First-principles data

* 3C-SiC in F-43m, Mn replacing C, charge +2, 3 unpaired electrons, Mn relaxed off the site, like an interstitial beside a vacancy: PBEsol (partly with r2SCAN force constants) + T-matrix (remark: not checked against measurements; the defect's scattering is probably a little low; a charged defect's resonance can depend on the cell's size; leaves out scattering by the defect's spin or reorientation; from a small supercell, whose images affect the defect strongly) lowest resonant phonon-scattering frequency (sharp or broad, from the scattering phase shifts) 3.7 THz
* hydroxylated w-ZnO(101̄0) (3.0 terminal OH, 3.0 bridging OH and 3.0 H₂O per nm²), reaction O-H* + SiH2(NEt2)2 → O-SiH2(NEt2)* + HNEt2 (first ligand exchange), 1.34 nm² cell: HSE06-D3(BJ)//r2SCAN+rVV10 (remark: r2SCAN+rVV10 missed its lab check on barriers; a higher saddle may lie on the way; a lower path may exist; crowded by its periodic images) activation barrier (from the adsorbed state) 0.32 eV, transition-state energy (relative to the separated reactants) -0.53 eV
* Si(CH₃)(OH)₂–CH₃ + F⁻(aq) (Si–C cleavage, low-k OSG cluster model), 3 further explicit waters, etchant at 1 mol/L, associative path: DLPNO-CCSD(T)/CBS//B3LYP-D4 plus ωB97M-V/SMD solvation (remark: this method missed its lab check) Gibbs energy barrier at 25 °C (largest rise from the reactants or any minimum reached first) 168.5 kJ/mol, log10 of the Eyring rate per bond in s⁻¹ (25 °C, 1 mol/L of etchant) -16.7
* reaction Ru(EtCp)2* → Ru(cyclo[C(CHCH3)CHCHCHCH])(EtCp)* + H* on Al-terminated RuAl(100) precovered with 6.2 CH3 per nm², 1.61 nm² cell: r2SCAN+rVV10//rev-vdW-DF2 (remark: the same calculation in rev-vdW-DF2 missed its lab check on clean surfaces' barriers; it binds differently on the clean surface) energy of the transition state less that on the clean surface, both relative to the gas 0.47 eV
* monolayer PbGeS₂ in the SnS structure, Ge and S on top, Pb and S at the bottom, relaxed from a polar start: HSE06 on r2SCAN+rVV10 geometries (remark: not checked against measurements; another form is lower than the polar one) valence band maximum relative to the vacuum above (at 0.80 of the way from Γ to X) -5.666 eV, conduction band minimum relative to the vacuum above (at Y) -3.829 eV
* acidic Si–O hydrolysis (cluster: Si(OSiH₃)F₂-OSiH₃, model for: SiO₂, etchant: aq. H₃O⁺), 1 further explicit water, etchant at 1 mol/L, associative path: ωB97M-V/C-PCM//B3LYP-D4 (remark: this method missed its lab check; in ωB97M-V/SMD it lies below a neighboring minimum, so is no barrier from that side; with so few waters the separated reactants lie too high, so the etchant seems too reactive) Gibbs energy of the first transition state relative to the separated reactants (Si-O forms, 25 °C) 88.5 kJ/mol
* alpha-quartz SiO₂ in P3₂21, trigonal, Li–C complex (Liᵢ–C_O), net spin 2 μB at charge +1 and 1 μB at charge 0, in a metastable form at charge +1: DD-r2SCAN (remark: the pair isn't bound at some charges; such values missed their lab check) emission width at 0 K (electron capture at charge +1) 0.76 eV, emission width at 0 K (hole capture at charge 0) 0.75 eV
* cubic BN, interstitial B (Bᵢ), net spin 1 μB at charge +2 and 0 μB at charge +1: DD-r2SCAN (remark: one charge is never the lowest (negative U); one vibration describes it poorly; such barriers missed their lab check, and real ones can be far lower) classical capture barrier from the configuration-coordinate curves (hole capture at charge +1) 0.11 eV
* the aqueous cleavage of the Ga-N bond of Ga(OH)F(H2O)-NHGa(OH)2(H2O) (a cluster model of GaN) by water, 3 further explicit waters, in pure water, hydrolysis: ωB97M-V/C-PCM//B3LYP-D4 (remark: this method missed its lab check; the change with temperature is unreliable; the metal has fewer neighbors than in many solids, so may react far more easily than its film; the metal may hold too few waters; ωB97M-V's barriers on metals are below measured ones; forms with a further bridge, which can be much lower, were left out) log10 of the Eyring rate per bond in s⁻¹ (80 °C, in pure water) 5.7, log10 of the Eyring rate per bond in s⁻¹ (160 °C, in pure water) 5.2
* a-In–Ga–Zn–O with cation ratio In:Ga:Zn = 1:1:4, Zn atom (neighbours O at 1.83, 2.02, 2.07 and 2.07 Å; nearest metal Zn at 2.60 Å; 2.44 Å from the defect) at interstitial H (charge +1; as a hydroxyl; nearest metals Zn at 2.4 Å, Zn at 2.4 Å, Zn at 2.5 Å, Zn at 2.7 Å and In at 2.7 Å): DFT (r2SCAN) (remark: such values missed their lab check; a learned potential made the glass; the sign means little, as η is near 1) quadrupole coupling C_Q of ⁶⁷Zn 28.8 MHz, field-gradient asymmetry η 0.96
* layered hexagonal (held flat) AlN with Mg on 8.33% of the cation sites and Hf on 8.33% of the cation sites, clamped to the wurtzite phase's (0001) plane at 0% biaxial strain, one quasi-random Al40Mg4Hf4N48 cell: r2SCAN+rVV10 (remark: not checked against measurements) lattice constant a 3.171 Å, lattice constant c 4.470 Å
* TiN(001)/monoclinic HfO₂(010)/TiN(001) capacitor with excess oxygen (7.5 atoms/nm²), N atom (bonded to 5 Ti at 2.01 to 2.20 Å; 2.9 Å from the defect's centre; 2.5 Å into the electrode from the electrode's outer plane) at interstitial O (2.4 Å into the electrode from the electrode's outer plane) in a stack: r2SCAN ΔSCF (remark: atoms' shifts narrowly missed their lab check; one small model of the interface; includes a wider rearrangement of the stack) core-level N 1s binding energy (from the Fermi level, calibrated to one measured line) 396.36 eV, core-level N 1s binding-energy shift (relative to the mean line inside the electrode without the defect) -0.70 eV
* reaction TiCp2* + H* → Ti(Cp)* + CpH* on Si-terminated C49-TiSi2(021) (axes a < c < b): optB88-vdW//rev-vdW-DF2 (remark: the same calculation in rev-vdW-DF2 missed its lab check; the surface itself rearranges; the saddle is only one stage's, and another may be higher; DFT didn't follow the whole path) activation barrier from the separately adsorbed reactants 1.10 eV
* ZnS in F-43m, Sb on S's site at the intrinsic stacking fault on (111), charge -1: DFT (r2SCAN) Bader charge of Sb (on the site nearest the fault plane) -0.56 e, distance from Sb to its nearest atom (on the site nearest the fault plane) 2.481 Å, Bader charge of Sb (far from the fault) -0.55 e, distance from Sb to its nearest atom (far from the fault) 2.477 Å
* Hf₀.₅Zr₀.₅O₂ in the polar orthorhombic phase (space group Pca2_1, No. 29) with uncompensated V_O on 1.56% of O sites, (111) film at +2% biaxial strain, one quasi-random Hf16Zr16O63 cell, uniform polarization reversal through the tetragonal structure: r2SCAN+rVV10 mean travel of the anions relative to the cations 0.546 Å, effective charge of an anion over its travel -1.95 e
* bare rutile GeO2(110), ordered monolayer of the amine C10H6F17N (R-NH2 → RNH2*, R = 1H,1H,2H,2H-perfluorodecyl), 2.24 molecules per nm², 2 per cell: BEEF-vdW on rev-vdW-DF2 geometries (remark: this kind of calculation missed its lab check; sensitive to the slab's thickness; such changes were mostly too negative) change in work function on coating (the step in the vacuum level, with no band bending) -1.55 eV
* GaN, Be–As complex (BeGa–AsN), in its lowest form at each charge: DD-r2SCAN (remark: not checked against measurements) relaxation volume (charge 0) 8.7 Å³, slope of the formation energy with tensile biaxial strain in the (001) plane (charge 0) -148 meV/%, slope of the formation energy with tensile strain under uniaxial stress along [100] (charge 0, minimum over orientations) -61 meV/%, slope of the formation energy with tensile strain under uniaxial stress along [100] (charge 0, maximum over orientations) -44 meV/%
* α-Al₂O₃, Tc replacing Al (TcAl), net spin 1 μB at charge +3 and 2 μB at charge +2: HISS (remark: such barriers missed their lab check, and real ones can be far lower) classical capture barrier from the configuration-coordinate curves (hole capture at charge +2) 0.11 eV, Marcus capture barrier (hole capture at charge +2) 0.11 eV
* Ir(cod)(Cp)* → Ir(cyclo-CCH₂CH₂CHCHCH₂CH₂CH)(Cp)* + H* step on Ir(111), cod: 1,5-cyclooctadiene: harmonic transition-state theory on RPBE//rev-vdW-DF2 (remark: an adsorbate's ring lies on the surface, and has nearly left its metal) log10 of the backward rate constant in s⁻¹ (300 °C, per site at unit coverages) -11.2
* ferroelectric LiNbO₃, Ir replacing Li (IrLi), with the pure elements as reservoirs: hybrid DFT (HSE06) (remark: a hybrid suits this metal reservoir poorly; not checked against measurements) formation energy with Fermi level at valence band top (charge -2) 14.82 eV, formation energy with Fermi level at valence band top (charge -4) 24.26 eV
* hydroxylated anatase TiO2(001), with 4.7 terminal OH per nm², surface O atom (bonded to Ti, and to Ti of the adsorbate; 0.3 Å above the adsorbate-free surface's top heavy atom) beside the adsorbed product of the step O-H* + Ti(OEt)4 → O-Ti(OEt)3* + EtOH, coverage 0.78 per nm²: r2SCAN on r2SCAN+rVV10 geometries (remark: the real surface's full reconstruction is left out; the product may have lower forms) Bader charge of O (ground state) -1.06 e, Bader charge of O (with the core hole, counting its charge) -0.69 e
* amorphous indium-gallium oxide (3:1 In:Ga), In atom (bonded to 5 O; to 6 O without the defect; 2.61 Å from the defect) at an O vacancy (charge +2; the missing O was bonded to 2 In and 2 Ga; nearest metals Ga at 2.3 Å, In at 2.3 Å, Ga at 2.4 Å, In at 2.6 Å and Ga at 3.4 Å): DFT (r2SCAN) (remark: such values missed their lab check, which had only other elements; a learned potential made the glass; includes a lasting rearrangement of the glass) quadrupole coupling C_Q of ¹¹⁵In -235 MHz, field-gradient asymmetry η 0.63
* amorphous In-Zn oxide (In:Zn = 5:1), In atom (bonded to 5 O at 2.09 to 2.17 Å), defect-free, quenched sample 7: r2SCAN with semicore states (remark: such values missed their lab check, which had only other elements; a learned potential made the glass) quadrupole coupling C_Q of ¹¹⁵In 234 MHz
* substitutional In on an Hf site near the amorphous HfO₂/amorphous InGaZn₄O₇ interface, 6.0 Å into the amorphous HfO2 from interface 2, at a site bonded to 6 O: HISS (remark: one site in one model; a metastable level in HSE06; involves a charge at which the stack's own anions bond to each other; the same calculation in HSE06 missed its lab check) transition level above valence band of amorphous InGaZn4O7 (+1/0) 2.54 eV
* clean AlAs(001)-c(4×4)β, reaction GaCH3(g) → GaCH3* (adsorption of a growth species), 1.28 nm² cell: RPBE//r2SCAN+rVV10 (remark: not checked against measurements; a bond of the slab itself opens) adsorption energy (negative if bound) -1.18 eV
* Pd monomer on bare TaC(100): transition-state theory on RPBE with r2SCAN+rVV10's prefactor (remark: the same calculation in r2SCAN+rVV10 missed its lab check on barriers) rate per path of hopping in the easiest direction (25 °C) 980000 s⁻¹, rate per path of hopping in the easiest direction (100 °C) 1.3e+07 s⁻¹, rate per path of hopping in the easiest direction (250 °C) 2.6e+08 s⁻¹, rate per path of hopping in the easiest direction (400 °C) 1.4e+09 s⁻¹
* amorphous indium-gallium oxide (2:1 In:Ga), O atom (bonded to 2 In and 1 Ga at 1.95 to 2.13 Å), defect-free, quenched sample 6: LAK on r2SCAN geometries (remark: such values missed their lab check; a learned potential made the glass) quadrupole coupling C_Q of ¹⁷O 5.42 MHz
* Al/Al(111), single adatom at a B-type step with alternating Al and Co edge atoms: transition-state theory on r2SCAN+rVV10 with PBEsol's prefactor (remark: this method missed its lab check on barriers; the adatom is metastable, as it's lower once it enters or rearranges the surface; the slab's magnetism may be an artefact; the clean slab's structure differs between functionals; the added element's arrangement is assumed) rate per path of descending the step by a hop (25 °C) 2.4e+10 s⁻¹, rate per path of descending the step by a hop (100 °C) 6.5e+10 s⁻¹
* Ru(0001)-(2×2) with 0.25 ML of O in hcp sites, C atom (in C13H17HfO; bonded to 3 C and Hf; one of 2 alike) of reacted Hf(MeCp)2Me(OMe) (split into C13H17HfO (on O) and CH3 (on Ru)), coverage 0.57 per nm²: RPBE ΔSCF on r2SCAN+rVV10 geometries (remark: not checked against measurements; other products may be lower) core-level C 1s binding-energy shift (relative to C bonded to 3 C and Hf in gaseous Hf(MeCp)2Me(OMe), after adding the adsorbate-free surface's work function) -0.16 eV
* the aqueous cleavage of the Ge-O bond of Ge(OH)3-OSiH3 (a cluster model of SiGe's oxide) by oxalic acid, 3 further explicit waters, etchant at 1 mol/L, associative path: ωB97M-V/SMD//B3LYP-D4 (remark: this method missed its lab check) gas-phase electronic part of the Gibbs energy barrier at 25 °C 20.6 kJ/mol, continuum solvation part of the Gibbs energy barrier at 25 °C -39.3 kJ/mol, zero-point part of the Gibbs energy barrier at 25 °C 4.3 kJ/mol, thermal enthalpy part of the Gibbs energy barrier at 25 °C -4.7 kJ/mol, entropic (-TΔS) part of the Gibbs energy barrier at 25 °C 69.5 kJ/mol
* aqueous conversion of [Ti(C6H4O2)2(OH)2]²⁻ (distorted octahedral, singlet, ligand bound by 4 phenolic O) to [TiO(C6H4O2)2]²⁻ (square pyramidal, singlet, ligand bound by 4 phenolic O), balanced by liquid water; ligand, in any protonation state: catecholate: LC-ωPBE-D3(BJ)/SMD//B3LYP-D4 with no outer waters (remark: not checked against measurements) standard Gibbs energy change at 25 °C 1.0 kJ/mol
* breaking of the Ge-O bond in a cluster model of SiGe oxide, Ge(OH)₃-OSiH₃, on reaction with H₃PO₄ in the aqueous phase, no further explicit waters, etchant at 1 mol/L, associative path: PBE0-D3(BJ)/SMD//B3LYP-D4 (remark: this method missed its lab check; the change with temperature is unreliable) log10 of the Eyring rate per bond in s⁻¹ (80 °C, 1 mol/L of etchant) 5.0, log10 of the Eyring rate per bond in s⁻¹ (160 °C, 1 mol/L of etchant) 4.6